Simulation summary

hafnium tantalum niobium carbide HfTaNb$_2$C$_4$ (space group R3m), B atom occupying a C lattice site (next to 3 Hf and 3 Nb), 1 in 16 by HSE06 hybrid DFT → density of states within about 0.4 eV of the Fermi energy 0.252 states/eV per atom
MnSn2SbO8 (space group Cmmm), Al substituting for Sn, 1 in 4 by DFT-LDA → density of states within about 0.4 eV of the Fermi energy 0.151 states/eV per atom, spin polarisation near the Fermi level 11.43 %, net spin magnetization integrated over the cell 6.537 μ_B, largest single-site spin moment (m$_{max}$) 3.315 μ_B
PdAu$_2$Zn$_2$ intermetallic (space group R$\bar{3}$m) by HSE06 hybrid DFT → density of states within about 0.4 eV of the Fermi energy 0.201 states/eV per atom
CoNiCu$_3$Al$_5$ intermetallic (space group P4mm), Zn atom occupying an Al lattice site (site 5 of 5), 1 in 20 by GGA-PBEsol → density of states within about 0.4 eV of the Fermi energy 0.279 states/eV per atom, spin polarisation near the Fermi level -4.89 %, net spin magnetization integrated over the cell 1.899 μ_B, largest single-site spin moment (m$_{max}$) 0.532 μ_B
gallium aluminum antimonide GaAlSb$_2$ (space group C222), Te atom occupying a Sb lattice site, 6.25% Te by r2SCAN+SOC → density of states within about 0.4 eV of the Fermi energy 0.353 states/eV per atom
Zr2MoRh (space group Fm-3m) by r2SCAN-L (remark: doubtful) → density of states within about 0.4 eV of the Fermi energy 0.882 states/eV per atom
V3Cr (space group P4/mmm), Fe substituting for Cr, 1 in 8 by MS-B86bl → density of states within about 0.4 eV of the Fermi energy 1.300 states/eV per atom
Au3Ag2In4 (space group P3m1), neutral In-on-Ag antisite (10-fold site), 36-atom cell by rMS-RPBEl → density of states within about 0.4 eV of the Fermi energy 0.339 states/eV per atom
TaW$_5$Mo intermetallic (space group Fmm2), vanadium atom occupying a W lattice site (site 1 of 5), 5% V by GGA-PBEsol → density of states within about 0.4 eV of the Fermi energy 0.463 states/eV per atom
IrAg$_2$Zn$_5$ intermetallic (space group C2/m) by r2SCAN+SOC → density of states within about 0.4 eV of the Fermi energy 0.276 states/eV per atom
lanthanum tin selenide LaSnSe (space group P4/nmm), neutral antisite Se on the Sn sublattice, 24-atom cell by r2SCAN meta-GGA → density of states within about 0.4 eV of the Fermi energy 0.425 states/eV per atom
ZrCoZn$_4$ intermetallic (space group Pmma), Cu atom occupying a Co lattice site, 25% Cu by HSE06 hybrid DFT → density of states within about 0.4 eV of the Fermi energy 0.345 states/eV per atom